Simulation summary

According to LAK on r2SCAN geometries, an O atom (bonded to 1 In and 2 Ga; 3.06 Å from the defect) at interstitial H (charge -1; as H on metal; nearest metals Ga at 1.9 Å, In at 1.9 Å, Ga at 3.2 Å, Ga at 3.2 Å and Ga at 3.4 Å) in amorphous InGaZnO4 (remark: such values missed their lab check; a learned potential made the glass; usually not the lowest form at this charge; includes a lasting rearrangement of the glass) has a NQCC C_Q for ¹⁷O of 4.56 MHz.

According to HSE06 on r2SCAN geometries, an O atom (bonded to 3 Ga; 3.02 Å from the defect) at interstitial H (charge -1; as H on metal; nearest metals Ga at 1.6 Å, Zn at 1.8 Å, Ga at 3.0 Å, Ga at 3.3 Å and Zn at 3.4 Å) in amorphous mixed oxide of indium, gallium and zinc in the atomic proportions 1:3:2 (remark: such values missed their lab check; a learned potential made the glass; usually not the lowest form at this charge) has a NQCC C_Q for ¹⁷O of 6.16 MHz.

At the LAK on r2SCAN geometries level, an O atom (bonded to 1 In and 2 Ga at 1.81 to 2.07 Å) in amorphous mixed oxide of indium, gallium and zinc in the atomic proportions 2:2:1 (defect-free, quenched sample 8) (remark: such values missed their lab check; a learned potential made the glass) shows a NQCC C_Q for ¹⁷O of 5.04 MHz.

According to HSE06 on r2SCAN geometries, an O atom (bonded to 1 Ga and 2 Zn; 3.77 Å from the defect) at interstitial H (charge +1; as a hydroxyl; nearest metals Zn at 2.2 Å, Zn at 2.6 Å, In at 2.6 Å, In at 2.7 Å and In at 2.8 Å) in amorphous mixed oxide of indium, gallium and zinc in the atomic proportions 4:2:3 (remark: such values missed their lab check; a learned potential made the glass) has a NQCC C_Q for ¹⁷O of 3.64 MHz.

According to r2SCAN, an O atom (of a hydroxyl; neighbours In at 2.19 Å (which has 6 O), In at 2.20 Å (6 O); H at 0.983 Å; 0.98 Å from the defect) at interstitial H (charge +1; as a hydroxyl; nearest metals In at 2.4 Å, In at 2.8 Å, In at 2.8 Å, In at 2.9 Å and Ga at 3.0 Å) in amorphous In-Ga-Zn oxide (In:Ga:Zn = 4:1:1) (remark: such values missed their lab check; a learned potential made the glass; the sign means little, as η is near 1) has a NQCC C_Q for ¹⁷O of 4.76 MHz and a quadrupolar asymmetry of 0.93.

According to r2SCAN, an O atom (bonded to 3 In; 2.84 Å from the defect) at an O vacancy holding one H (charge +1; as H on metal; the missing O was bonded to 3 In and 1 Zn; nearest metals Zn at 1.9 Å, In at 2.2 Å, In at 2.4 Å, In at 2.6 Å and In at 3.5 Å) in amorphous mixed oxide of indium, gallium and zinc in the atomic proportions 2:1:1 (remark: such values missed their lab check; a learned potential made the glass) has a NQCC C_Q for ¹⁷O of 6.30 MHz and a quadrupolar asymmetry of 0.39.

According to LAK on r2SCAN geometries, an O atom (bonded to 3 In and 1 Zn; to 3 In and 2 Zn without the defect; 2.49 Å from the defect) at interstitial H (charge -1; as H on metal; nearest metals Zn at 1.7 Å, Zn at 1.9 Å, In at 2.5 Å, Zn at 2.6 Å and Zn at 2.7 Å) in amorphous In-Zn mixed oxide with a molar In-to-Zn ratio of 1:5 (remark: such values missed their lab check; a learned potential made the glass; usually not the lowest form at this charge) has a NQCC C_Q for ¹⁷O of -1.78 MHz.

At the r2SCAN level, an O atom (bonded to 1 In, 1 Ga and 1 Zn; 2.79 Å from the defect) at an O vacancy holding one H (charge -1; as H on metal; the missing O was bonded to 2 In, 1 Ga and 1 Zn; nearest metals In at 2.1 Å, Zn at 2.1 Å, Ga at 2.1 Å, In at 2.2 Å and Zn at 3.3 Å) in amorphous mixed oxide of indium, gallium and zinc in the atomic proportions 2:1:3 (remark: such values missed their lab check; a learned potential made the glass; metals trap two of the electrons, and in HSE06 such forms are almost never as stable as charge +1; includes a lasting rearrangement of the glass) shows a NQCC C_Q for ¹⁷O of 4.55 MHz and a quadrupolar asymmetry of 0.30.